Simulation summary

Ge(100)-(2×1), with one Br on each dimer atom, etch step (*Ge)2(*GeBr)GeBr + HBr(g) → (*Ge)(*GeBr)GeBr2 + *GeH (HBr breaking the Ge-Ge back bond), 1.28 nm² cell / r²SCAN+rVV10 / Ge-Br distance at the transition state (a bond that the reaction forms) 3.08 Å / Ge-H distance at the transition state (a bond that the reaction forms) 1.74 Å / bromine–hydrogen separation in the transition state for the bond that breaks 1.97 Å / scissile Ge–Ge bond length in the transition-state geometry 2.91 Å / lower bound on the magnitude of the TS imaginary frequency 401 cm^-1